Relaxed structures from a DFT study of a Si vacancy near the interface of HfO2/SiO2 on Si(110)

They can include metastable forms and reference structures, such as a clean host or a free molecule. Learned potentials proposed many of the starting structures, and made any amorphous part.

A periodic cell (H4Hf34O130Si121, charge +1, net moment 1 μB), relaxed in r2SCAN:
289
Lattice="10.8885 0 0 0 11.549 0 -0.6497 0.8591 35.8661" pbc="T T T"
Si 2.37 5.885 0.171
Si 7.982 6.057 0.227
Si 2.534 9.902 0.233
Si 6.728 4.013 0.337
Si 1.163 7.95 0.297
Si 6.663 8.022 0.256
Si 7.845 10.091 0.364
Si 8.081 2.107 0.519
Si 2.536 2.187 0.486
Si 1.208 0.259 0.553
Si 6.447 0.456 0.558
Si 1.068 3.998 0.61
Si 3.887 5.994 2.092
Si 9.311 6.031 2.209
Si 5.288 7.932 2.197
Si 3.883 9.852 2.214
Si 5.319 4.106 2.275
Si 10.716 7.96 2.265
Si 9.319 9.894 2.256
Si 5.107 0.293 2.435
Si 9.424 2.144 2.419
Si 3.816 2.278 2.45
Si 10.752 0.215 2.451
Si 10.649 4.119 2.521
Si 2.533 6.036 4.126
Si 6.622 0.203 4.231
Si 6.662 4.09 4.207
Si 8.051 5.988 4.175
Si 6.638 7.901 4.156
Si 1.203 7.985 4.18
Si 7.99 9.825 4.194
Si 2.58 9.873 4.184
Si 1.233 0.257 4.308
Si 7.977 2.134 4.251
Si 2.381 2.319 4.375
Si 0.94 4.32 4.546
Si 9.628 5.82 5.94
Si 5.279 0.211 6.139
Si 3.934 2.164 6.133
Si 5.301 4.079 6.121
Si 3.928 5.995 6.058
Si 5.307 7.894 6.08
Si 10.769 7.87 6.107
Si 3.949 9.824 6.113
Si 9.348 9.78 6.129
Si 10.723 0.16 6.156
Si 9.318 2.036 6.186
Si 8.173 5.866 7.896
Si 2.597 2.069 8.043
Si 6.679 4.037 8.028
Si 2.606 5.997 8.025
Si 6.711 7.803 7.953
Si 1.225 7.912 8.047
Si 1.221 11.705 8.029
Si 8.005 2.099 8.116
Si 2.61 9.807 8.056
Si 7.988 9.776 8.052
Si 6.63 11.725 8.061
Si 1.403 4.033 8.324
Si 9.447 5.974 9.865
Si 5.317 7.837 9.893
Si -0.177 11.697 9.875
Si 3.909 2.134 10.035
Si 9.418 2.089 10.015
Si 5.343 4.018 9.978
Si 3.938 5.907 10.036
Si -0.117 7.9 9.967
Si 3.948 9.781 10.011
Si 9.355 9.792 9.973
Si 5.278 11.722 9.975
Si -0.15 4.04 10.077
Si 1.149 11.693 11.749
Si 6.869 4.003 11.801
Si 8.115 5.97 11.763
Si 6.721 7.844 11.758
Si 2.382 2.137 11.855
Si 1.258 7.845 11.88
Si 8.042 9.799 11.941
Si 6.675 11.757 11.864
Si 8.127 2.039 11.986
Si 2.566 5.921 11.988
Si 2.559 9.804 11.965
Si 1.063 4.043 12.149
Si 5.384 4.079 13.529
Si 5.164 0.419 13.625
Si 3.845 2.322 13.606
Si 5.412 7.982 13.669
Si -0.105 11.691 13.703
Si 4.089 5.991 13.807
Si 9.291 5.975 13.786
Si -0.06 7.76 13.794
Si 9.506 9.67 13.849
Si 4.126 9.897 13.759
Si 9.239 1.873 14.123
Si 10.45 3.976 14.168
O 1.263 11.848 14.661
H 8.268 6.191 14.848
H 5.877 0.707 14.87
O 6.411 8.312 14.924
O 3.291 2.77 15.123
O 5.641 3.934 15.194
O 0.85 7.78 15.191
O 3.518 5.46 15.288
O 8.786 9.316 15.293
O 8.252 1.455 15.393
O 3.897 9.66 15.38
O 0.265 4.229 15.658
Si 4.116 4.015 15.853
Si 7.296 9.208 15.937
O 6.861 10.77 16.089
Si 1.276 11.524 16.239
O 0.45 10.139 16.364
Si 7.626 0.561 16.632
Si 0.933 8.607 16.577
Si 3.466 9.889 16.906
O 2.727 11.335 16.907
O 0.525 1.142 17
Si -0.123 4.496 17.203
O 2.429 8.664 17.193
O 9.409 5.38 17.344
O 7.19 8.466 17.344
O 4.059 3.905 17.435
O 6.54 1.397 17.52
O 8.807 11.628 17.629
O -0.05 8.017 17.682
O 10.421 3.152 18.023
O 1.07 5.25 17.996
O 4.547 9.91 18.106
Si 0.488 1.917 18.398
O 7.054 5.878 18.63
Si 8.644 5.749 18.703
O 1.945 2.308 19.003
Si 6.517 1.794 19.108
O 8.987 7.323 19.16
Hf 6.854 7.926 19.192
Si 10.485 7.995 19.241
O 7.311 3.161 19.33
Hf 3.661 3.708 19.362
Hf 9.127 11.125 19.501
O -0.1 1 19.631
Si 1.26 5.537 19.607
O 5.009 2.047 19.747
O 4.776 7.896 19.666
Si 4.234 9.473 19.664
O 2.846 5.572 19.839
O 7.721 9.616 19.872
O 7.266 0.604 19.965
O 0.596 6.979 19.99
O 10.388 9.439 19.966
O 9.005 4.977 20.081
O 2.737 9.802 20.121
O 0.585 4.356 20.474
O 5.031 4.774 20.505
Hf 7.007 4.542 20.726
O 5.239 10.113 20.754
O 6.714 6.715 21.007
Hf 1.618 1.461 21.075
O 3.003 2.955 21.141
Hf 4.495 6.634 21.427
O 9.042 11.29 21.532
Hf 6.919 10.762 21.613
O 3.184 12.028 21.788
Hf 10.105 4.654 21.924
Hf 4.596 2.104 21.995
O 3.092 7.961 22.013
O 0.729 11.197 21.989
O 6.401 3.051 22.055
O 9.557 7.44 22.084
Hf 2.497 9.994 22.141
Hf 10.003 9.428 22.232
O 8.085 5.021 22.53
O 7.802 9.204 22.588
O 5.663 12.004 22.628
O 9.453 2.867 22.679
O 1.022 2.161 22.827
O 3.404 5.571 22.799
Hf 7.745 7.123 22.81
O 0.954 8.781 22.946
O 0.527 5.542 22.992
O 5.612 7.401 23.099
Hf 10.145 0.876 23.232
Hf 1.786 6.977 23.455
O 3.757 2.89 23.728
Hf 7.587 2.909 23.748
O 3.793 10.018 23.756
O 8.239 0.973 23.892
O 9.793 10.484 23.891
O 5.982 4.69 24.439
Hf 4.015 4.835 24.541
Hf 4.888 8.49 24.623
O 6.299 10.124 24.622
Hf 4.981 11.674 24.582
Hf 1.91 2.295 24.746
O 6.05 1.881 24.785
O 8.34 6.75 24.753
O 3.336 7.124 24.832
O 0.188 1.143 25.011
O 3.136 0.766 25.259
O 2.079 4.278 25.276
O 0.684 6.813 25.36
Hf 8.287 10.541 25.41
O 7.961 3.523 25.644
Hf 7.155 5.453 26.007
O 5.864 7.085 25.999
O 9.748 9.24 26.021
Hf 9.801 7.355 26.124
O 8.864 12.035 26.494
O 4.521 9.244 26.603
O 5.291 11.815 26.642
Hf 6.443 2.352 26.734
O 3.885 5.423 26.654
Hf 1.744 5.685 26.809
O 1.593 2.046 26.883
O 7.379 9.804 27.06
Hf -0.109 12.067 27.052
O 4.392 2.573 27.169
O 8.58 6.147 27.329
Hf 3.255 0.794 27.406
O 6.222 4.289 27.389
O 1.735 10.84 27.381
Hf 4.462 7.344 27.466
O 0.136 4.664 27.566
O 2.45 7.558 27.612
Hf 5.748 10.203 27.923
O -0.116 7.405 27.986
Hf 1.113 9.045 28.266
Hf 4.392 4.181 28.414
O -0.432 1.75 28.495
O 6.779 1.711 28.543
O 2.453 4.562 28.479
O -0.513 10.457 28.477
Hf 1.031 3.047 28.693
O 5.366 8.504 28.949
Hf 9.764 5.67 28.973
O 4.899 6.058 29.034
O 4.297 11.435 29.012
O 2.629 1.833 29.254
O 7.991 11.316 29.602
O 8.239 4.631 29.732
Si 9.446 10.631 29.801
Si 7.282 1.182 29.969
O 0.182 4.332 30.137
O 1.702 8.972 30.09
O 9.083 9.155 30.246
O 4.659 3.293 30.316
Hf 4.09 1.137 30.579
O 8.329 2.195 30.642
O 9.743 6.752 30.638
Hf 5.342 7.215 30.642
O 6.015 0.919 30.931
O 10.327 11.442 30.887
Si 8.149 3.75 31.075
O 7.206 7.488 31.104
Si 8.762 7.898 31.181
O 3.965 8.392 31.375
Si 2.371 8.48 31.497
O 0.386 2.291 31.637
Si 0.026 3.881 31.703
Si 5.162 4.05 31.71
O 4.79 5.595 31.715
O 6.76 3.901 31.884
O 1.769 7.031 31.911
Si -0.279 0.878 32.117
O 9.367 4.087 32.118
O 3.242 11.782 32.104
O 1.071 4.642 32.679
O 9.047 8.395 32.701
O 1.979 9.495 32.688
O 4.385 3.121 32.824
O 9.236 1.123 32.937
Si 2.239 11.028 33.12
O 0.801 11.758 33.105
Si 1.258 6.185 33.175
O -0.203 6.627 33.689
Si 9.57 7.72 34.047
Si 4.319 3.107 34.447
Si 8.918 1.187 34.505
O 2.243 6.395 34.478
O 2.728 10.983 34.685
O 8.361 6.958 34.815
O 8.116 2.541 34.928
O 5.092 4.458 34.938
H 5.092 8.872 34.946
O 8.101 11.388 34.916
O 4.997 1.744 35.027
O 2.786 3.138 34.966
O 10.235 8.864 34.987
O -0.554 1.268 35.244
H -0.601 4.69 35.399

A periodic cell (H4Hf34O130Si121, charge +2), relaxed in r2SCAN:
289
Lattice="10.8885 0 0 0 11.549 0 -0.6497 0.8591 35.8661" pbc="T T T"
H 10.827 3.913 0.136
Si 2.389 5.886 0.219
Si 2.536 9.916 0.191
Si 1.184 7.953 0.285
Si 6.796 8.002 0.274
Si 7.928 10.093 0.344
Si 6.787 4.014 0.371
Si 8.102 6.001 0.351
Si 1.243 0.291 0.533
Si 2.589 2.206 0.511
Si 6.526 0.464 0.557
Si 8.171 2.136 0.55
Si 1.163 4.037 0.991
Si 4 6.017 2.023
Si 5.346 7.989 2.158
Si 3.871 9.844 2.175
Si 5.389 4.108 2.29
Si 10.735 7.948 2.258
Si 9.335 9.891 2.271
Si 5.179 0.22 2.413
Si 10.779 0.202 2.428
Si 3.957 2.237 2.384
Si 9.427 5.965 2.371
Si 9.501 2.171 2.487
Si 10.825 4.077 3.06
Si 2.801 6.292 4.055
Si 6.611 7.952 4.141
Si 6.619 0.195 4.241
Si 7.957 2.112 4.238
Si 6.685 4.1 4.229
Si 7.99 6.053 4.203
Si 1.155 7.945 4.195
Si 2.615 9.815 4.182
Si 8.008 9.836 4.208
Si 1.23 0.193 4.293
Si 2.628 2.056 4.266
Si 10.72 4.048 5.798
Si 5.278 0.198 6.147
Si 9.356 2.135 6.117
Si 5.31 4.071 6.121
Si 3.921 5.969 6.1
Si 9.371 5.995 6.079
Si 5.281 7.915 6.066
Si 3.923 9.834 6.136
Si 9.357 9.826 6.139
Si 10.718 0.202 6.153
Si 3.934 2.168 6.174
Si 10.739 7.905 6.15
Si 1.187 4.062 7.884
Si 1.22 0.211 8.017
Si 2.553 5.974 8.032
Si 8.02 5.971 8.012
Si 6.622 7.884 8.001
Si 7.968 9.814 8.047
Si 6.637 0.229 8.063
Si 2.559 2.148 8.058
Si 8.018 2.152 8.078
Si 6.644 4.064 8.056
Si 1.224 7.924 8.054
Si 2.578 9.838 8.073
Si -0.156 4.077 9.923
Si 9.416 6.006 9.885
Si 5.249 7.877 9.92
Si 10.69 11.734 9.854
Si 9.404 2.138 9.987
Si 3.882 2.157 10.011
Si 5.309 4.036 9.995
Si 3.901 5.93 10.001
Si -0.142 7.928 9.96
Si 3.922 9.835 10.023
Si 9.338 9.827 9.972
Si 5.27 11.771 9.974
Si 6.703 7.877 11.75
Si 1.117 11.734 11.735
Si 2.352 2.178 11.824
Si 6.851 4.031 11.797
Si 8.098 5.995 11.787
Si 1.242 7.884 11.866
Si 8.03 9.827 11.942
Si 6.668 11.788 11.859
Si 8.12 2.071 11.968
Si 1.006 4.083 12.04
Si 2.535 5.941 11.958
Si 2.536 9.85 11.969
Si 5.361 4.095 13.518
Si 5.149 0.459 13.615
Si 3.8 2.351 13.583
Si 5.393 8.001 13.659
Si -0.121 11.72 13.696
Si 4.05 6.013 13.784
Si 9.276 6.008 13.8
Si -0.065 7.781 13.788
Si 4.113 9.929 13.758
Si 9.501 9.693 13.85
Si 9.222 1.9 14.114
Si 10.431 4 14.139
O 1.253 11.879 14.641
H 5.846 0.79 14.86
H 8.268 6.221 14.876
O 6.399 8.319 14.904
O 3.256 2.796 15.099
O 5.609 3.958 15.177
O 0.862 7.784 15.168
O 3.485 5.478 15.26
O 8.771 9.323 15.279
O 8.234 1.472 15.374
O 3.897 9.677 15.372
O 0.26 4.24 15.621
Si 4.082 4.036 15.841
Si 7.279 9.222 15.924
O 6.842 10.786 16.038
Si 1.269 11.535 16.219
O 0.454 10.141 16.315
Si 7.61 0.567 16.613
Si 0.935 8.614 16.557
Si 3.461 9.904 16.902
O 2.721 11.349 16.885
O 0.506 1.137 16.986
Si -0.123 4.502 17.175
O 2.427 8.675 17.177
O 9.406 5.381 17.316
O 7.169 8.485 17.328
O 4.03 3.919 17.417
O 6.524 1.397 17.5
O 8.789 11.618 17.6
O -0.059 8.028 17.651
O 10.421 3.156 17.991
O 1.07 5.255 17.966
O 4.541 9.924 18.099
Si 0.477 1.919 18.383
O 7.05 5.879 18.599
Si 8.639 5.746 18.678
O 1.936 2.301 18.986
Si 6.507 1.79 19.091
O 8.983 7.322 19.131
Hf 6.847 7.92 19.178
Si 10.478 7.998 19.215
O 7.303 3.156 19.308
Hf 3.65 3.705 19.353
Hf 9.114 11.124 19.482
O -0.117 1.003 19.613
Si 1.256 5.542 19.581
O 4.771 7.893 19.644
O 4.999 2.043 19.728
Si 4.229 9.47 19.655
O 2.841 5.57 19.82
O 7.255 0.598 19.944
O 10.379 9.441 19.94
O 7.712 9.611 19.855
O 0.596 6.985 19.957
O 8.997 4.974 20.056
O 2.73 9.794 20.107
O 0.577 4.361 20.444
O 5.026 4.767 20.486
Hf 7.003 4.533 20.708
O 5.231 10.103 20.748
O 6.711 6.708 20.985
Hf 1.612 1.447 21.06
O 2.995 2.947 21.126
Hf 4.492 6.627 21.41
O 9.035 11.285 21.513
Hf 6.916 10.751 21.599
O 3.181 12.019 21.774
Hf 10.102 4.646 21.902
Hf 4.592 2.094 21.977
O 6.398 3.043 22.036
O 3.091 7.952 21.999
O 0.724 11.186 21.969
O 9.555 7.43 22.058
Hf 2.494 9.983 22.128
Hf 10.002 9.418 22.208
O 8.083 5.013 22.509
O 7.8 9.192 22.568
O 5.664 11.998 22.613
O 9.451 2.857 22.66
O 1.019 2.148 22.812
O 3.405 5.559 22.781
Hf 7.746 7.113 22.791
O 0.95 8.768 22.929
O 0.526 5.532 22.972
O 5.612 7.386 23.082
Hf 10.142 0.865 23.218
Hf 1.784 6.965 23.439
O 3.757 2.875 23.711
Hf 7.586 2.898 23.73
O 3.793 10.005 23.742
O 8.239 0.963 23.884
O 9.787 10.47 23.869
O 5.986 4.676 24.422
Hf 4.019 4.82 24.521
Hf 4.886 8.475 24.605
O 6.3 10.109 24.605
Hf 4.985 11.661 24.563
Hf 1.91 2.276 24.729
O 8.343 6.745 24.737
O 6.05 1.87 24.775
O 3.336 7.104 24.82
O 0.19 1.12 24.999
O 3.139 0.749 25.243
O 2.082 4.26 25.26
O 0.685 6.797 25.348
Hf 8.291 10.526 25.393
O 7.966 3.51 25.627
Hf 7.16 5.439 25.989
O 5.866 7.067 25.983
O 9.763 9.238 26.008
Hf 9.804 7.351 26.105
O 8.867 12.014 26.487
O 3.892 5.401 26.64
O 4.521 9.221 26.588
O 5.294 11.793 26.624
Hf 6.455 2.336 26.719
Hf 1.75 5.664 26.788
O 1.598 2.023 26.867
O 7.386 9.775 27.042
Hf -0.106 12.034 27.04
O 4.403 2.549 27.164
O 8.587 6.135 27.312
Hf 3.26 0.771 27.384
O 6.228 4.272 27.375
Hf 4.467 7.321 27.449
O 1.74 10.813 27.383
O 0.142 4.643 27.55
O 2.454 7.535 27.604
Hf 5.753 10.181 27.896
O -0.115 7.392 27.974
Hf 1.123 9.016 28.27
Hf 4.397 4.16 28.398
O -0.417 1.716 28.488
O 6.788 1.684 28.529
O 2.459 4.541 28.461
O -0.507 10.418 28.482
Hf 1.04 3.023 28.67
Hf 9.775 5.653 28.944
O 5.363 8.488 28.938
O 4.906 6.038 29.023
O 4.304 11.409 28.994
O 2.642 1.816 29.235
O 8.008 11.291 29.598
O 8.256 4.608 29.712
Si 9.46 10.607 29.807
Si 7.296 1.158 29.953
O 0.206 4.32 30.121
O 1.691 8.908 30.108
O 4.662 3.275 30.321
O 9.107 9.149 30.313
Hf 4.106 1.116 30.544
O 8.344 2.172 30.629
O 9.76 6.723 30.625
Hf 5.351 7.203 30.62
O 6.029 0.901 30.919
O -0.542 11.428 30.884
Si 8.167 3.728 31.054
O 7.216 7.465 31.093
Si 8.775 7.854 31.184
O 3.964 8.354 31.385
Si 2.373 8.447 31.515
O 0.42 2.274 31.611
Si 0.047 3.862 31.678
Si 5.184 4.043 31.698
O 4.809 5.585 31.707
O 6.782 3.886 31.87
O 1.771 7.016 32.001
Si -0.253 0.873 32.097
O 9.388 4.062 32.1
O 3.256 11.783 32.09
O 1.088 4.596 32.685
O 9.052 8.284 32.732
O 1.995 9.489 32.691
O 9.267 1.147 32.926
O 4.421 3.15 32.856
Si 2.255 11.026 33.095
O 0.813 11.752 33.107
Si 1.269 6.118 33.224
O -0.184 6.529 33.791
Si 9.596 7.648 34.076
Si 8.981 1.238 34.491
Si 4.356 3.159 34.466
O 2.234 6.287 34.56
O 2.753 10.988 34.668
O 8.156 2.572 34.942
O 8.415 6.906 34.904
H 5.277 8.727 34.933
O 8.217 11.418 34.941
O 2.816 3.21 34.988
O 5.144 4.498 34.975
O -0.63 8.828 34.983
O 5.035 1.804 35.078
O -0.484 1.387 35.213

A periodic cell (H4Hf34O130Si121, charge -1, net moment 1 μB), relaxed in r2SCAN:
289
Lattice="10.8885 0 0 0 11.549 0 -0.6497 0.8591 35.8661" pbc="T T T"
Si 2.464 5.864 0.201
Si 8.082 6.007 0.324
Si 1.24 7.923 0.34
Si 6.781 7.986 0.292
Si 2.614 9.88 0.288
Si 6.819 3.973 0.366
Si 7.967 10.054 0.353
Si 6.566 0.395 0.544
Si 2.646 2.156 0.496
Si 1.292 0.244 0.59
Si 8.17 2.071 0.56
Si 1.171 3.966 0.644
Si 4.006 5.978 2.08
Si 5.393 7.908 2.221
Si 5.433 4.081 2.301
Si 9.396 5.981 2.328
Si 10.767 7.931 2.294
Si 3.977 9.817 2.259
Si 9.373 9.872 2.287
Si 5.27 0.235 2.434
Si 4.006 2.193 2.382
Si 10.807 0.191 2.467
Si 9.488 2.129 2.477
Si 10.766 4.072 2.575
Si 2.658 6.006 4.087
Si 1.233 7.904 4.216
Si 6.707 7.868 4.21
Si 2.607 9.811 4.204
Si 8.015 9.826 4.218
Si 1.285 0.205 4.322
Si 6.718 0.245 4.294
Si 2.606 2.166 4.256
Si 6.727 4.085 4.274
Si 8.142 5.964 4.317
Si 8.116 2.176 4.377
Si 1.31 4.111 4.438
Si 5.279 4.074 6.137
Si 3.911 6.003 6.092
Si 5.305 7.892 6.097
Si 10.746 7.928 6.147
Si 3.973 9.827 6.132
Si 9.358 9.831 6.14
Si 5.293 0.227 6.158
Si 10.727 0.201 6.168
Si 3.911 2.147 6.188
Si 9.584 5.888 6.249
Si 9.595 2.272 6.298
Si 0.453 4.124 6.678
Si 2.291 5.841 7.847
Si 2.283 2.294 7.91
Si 1.243 0.195 8.014
Si 8.03 5.969 8.025
Si 1.242 7.932 8.033
Si 6.62 7.87 8.026
Si 6.644 0.229 8.065
Si 8.039 2.149 8.092
Si 6.643 4.054 8.053
Si 2.596 9.832 8.057
Si 7.959 9.81 8.059
Si 10.687 11.715 9.845
Si 5.179 0.265 9.912
Si 3.717 2.202 9.868
Si 5.225 4.027 9.943
Si 3.726 5.859 9.87
Si 9.421 5.993 9.902
Si 5.15 7.816 9.886
Si -0.142 7.924 9.942
Si 9.391 2.109 10.026
Si 3.907 9.827 10.011
Si 9.331 9.811 9.966
Si 10.677 4.052 10.162
Si 6.623 7.834 11.728
Si 1.095 11.733 11.737
Si 2.332 2.178 11.813
Si 6.79 4.012 11.761
Si 8.057 5.975 11.782
Si 6.585 11.787 11.803
Si 2.501 5.924 11.936
Si 1.217 7.868 11.862
Si 2.499 9.844 11.949
Si 7.937 9.811 11.883
Si 8.055 2.049 11.97
Si 0.989 4.064 12.171
Si 5.336 4.088 13.512
Si 5.115 0.431 13.595
Si 3.793 2.332 13.571
Si 5.339 7.988 13.654
Si 4.065 9.915 13.732
Si -0.184 11.696 13.672
Si 4.025 5.991 13.759
Si 9.246 5.983 13.798
Si -0.127 7.79 13.752
Si 9.409 9.681 13.788
Si 9.178 1.892 14.098
Si 10.418 3.981 14.167
O 1.175 11.807 14.667
H 5.857 0.699 14.831
H 8.261 6.214 14.895
O 6.313 8.314 14.947
O 3.237 2.769 15.109
O 5.584 3.952 15.194
O 0.772 7.851 15.173
O 3.445 5.468 15.259
O 8.709 9.338 15.261
O 8.209 1.462 15.402
O 3.826 9.704 15.369
O 0.224 4.211 15.685
Si 4.049 4.028 15.815
Si 7.232 9.213 15.912
O 6.798 10.769 16.128
Si 1.195 11.535 16.244
O 0.352 10.169 16.459
Si 7.575 0.569 16.616
Si 0.862 8.635 16.568
Si 3.398 9.91 16.886
O 2.644 11.349 16.93
O 0.474 1.186 16.993
Si -0.154 4.497 17.212
O 2.363 8.684 17.186
O 7.16 8.47 17.339
O 3.99 3.926 17.416
O 9.385 5.391 17.367
O 6.499 1.408 17.525
O 8.75 11.645 17.641
O -0.089 7.992 17.683
O 1.044 5.246 18.016
O 10.384 3.176 18.078
O 4.484 9.918 18.094
Si 0.452 1.931 18.399
Si 8.62 5.755 18.717
O 7.028 5.875 18.651
O 1.913 2.315 19.011
Si 6.492 1.8 19.102
O 8.953 7.33 19.182
Hf 6.828 7.935 19.167
Si 10.457 7.998 19.238
O 7.288 3.164 19.342
Hf 3.627 3.714 19.332
Hf 9.103 11.134 19.487
O -0.12 0.999 19.636
Si 1.235 5.547 19.617
Si 4.195 9.48 19.646
O 4.982 2.058 19.745
O 4.75 7.904 19.663
O 2.822 5.584 19.855
O 7.687 9.623 19.871
O 7.238 0.615 19.973
O 0.565 6.986 20.004
O 10.357 9.441 19.969
O 8.979 4.987 20.101
O 2.7 9.792 20.129
O 0.566 4.372 20.5
O 5.003 4.772 20.497
Hf 6.979 4.548 20.727
O 5.198 10.128 20.738
O 6.676 6.715 21.018
Hf 1.596 1.469 21.069
O 2.979 2.96 21.137
Hf 4.469 6.632 21.409
O 9.015 11.292 21.533
Hf 6.89 10.758 21.591
O 3.162 12.029 21.78
Hf 10.08 4.675 21.934
Hf 4.574 2.106 21.972
O 3.072 7.962 22.021
O 0.707 11.199 21.993
O 6.376 3.056 22.061
O 9.529 7.435 22.094
Hf 2.473 9.996 22.138
Hf 9.974 9.429 22.225
O 8.054 5.021 22.542
O 7.776 9.204 22.584
O 5.647 12.008 22.624
O 9.44 2.878 22.683
O 1.008 2.158 22.834
O 3.39 5.573 22.803
Hf 7.713 7.124 22.814
O 0.929 8.78 22.946
O 0.508 5.552 23.01
O 5.587 7.405 23.107
Hf 10.129 0.878 23.231
Hf 1.773 6.982 23.46
O 3.748 2.886 23.725
Hf 7.572 2.92 23.747
O 3.776 10.023 23.756
O 8.231 0.986 23.905
O 9.773 10.487 23.887
O 5.973 4.688 24.45
Hf 4.007 4.829 24.537
Hf 4.867 8.496 24.624
O 6.283 10.128 24.627
Hf 4.97 11.682 24.577
Hf 1.901 2.288 24.748
O 6.043 1.883 24.794
O 8.33 6.744 24.757
O 3.321 7.126 24.842
O 0.184 1.135 25.014
O 3.129 0.768 25.263
O 2.074 4.272 25.275
O 0.68 6.812 25.372
Hf 8.274 10.547 25.41
O 7.957 3.528 25.645
Hf 7.15 5.455 26.017
O 5.861 7.089 26.002
O 9.721 9.233 26.008
Hf 9.794 7.352 26.128
O 8.871 12.032 26.497
O 4.504 9.24 26.608
O 5.276 11.811 26.64
Hf 6.447 2.35 26.74
O 3.89 5.414 26.652
Hf 1.748 5.673 26.808
O 1.595 2.045 26.893
O 7.37 9.82 27.066
Hf -0.106 12.065 27.058
O 4.402 2.569 27.185
O 8.579 6.145 27.334
Hf 3.258 0.797 27.419
O 6.23 4.282 27.405
O 1.742 10.837 27.389
Hf 4.459 7.337 27.468
O 0.143 4.667 27.572
O 2.446 7.543 27.619
Hf 5.732 10.202 27.925
O -0.129 7.424 27.993
Hf 1.123 9.042 28.281
Hf 4.399 4.177 28.431
O 6.815 1.672 28.528
O -0.431 1.755 28.492
O 2.46 4.55 28.477
O -0.504 10.449 28.479
Hf 1.038 3.04 28.72
O 5.37 8.497 28.941
Hf 9.776 5.68 28.986
O 4.902 6.057 29.034
O 4.305 11.439 29.019
O 2.641 1.833 29.266
O 8.026 11.297 29.629
O 8.265 4.618 29.729
Si 9.489 10.633 29.83
Si 7.315 1.167 29.966
O 0.208 4.362 30.132
O 1.734 8.966 30.093
O 4.69 3.295 30.322
O 9.17 9.167 30.326
Hf 4.117 1.141 30.601
O 8.357 2.188 30.632
Hf 5.366 7.211 30.648
O 9.75 6.747 30.652
O 6.042 0.913 30.921
O -0.502 11.474 30.87
Si 8.189 3.739 31.077
O 7.229 7.521 31.076
Si 8.79 7.898 31.229
O 3.999 8.399 31.367
Si 2.405 8.477 31.507
O 0.442 2.307 31.581
Si 0.074 3.895 31.701
Si 5.204 4.041 31.728
O 4.834 5.588 31.715
O 6.804 3.902 31.881
O 1.818 7.022 31.906
Si -0.212 0.899 32.112
O 9.411 4.079 32.109
O 3.316 11.754 32.116
O 1.134 4.638 32.662
O 2.016 9.495 32.686
O 4.452 3.096 32.83
O 9.034 8.342 32.763
O 9.319 1.152 32.942
Si 2.3 11.019 33.146
O 0.883 11.78 33.069
Si 1.314 6.179 33.187
O -0.162 6.601 33.651
Si 9.636 7.689 34.099
Si 9.039 1.173 34.532
Si 4.399 3.072 34.469
O 2.298 6.398 34.472
O 2.774 10.964 34.701
O 2.852 3.091 34.934
O 8.482 6.914 34.916
O 8.254 11.35 34.913
O 5.088 1.707 35.021
O 8.239 2.518 34.969
O 5.174 4.422 34.952
O -0.535 8.844 34.975
H 5.223 8.798 34.969
O -0.406 1.253 35.212
H -0.47 4.664 35.405
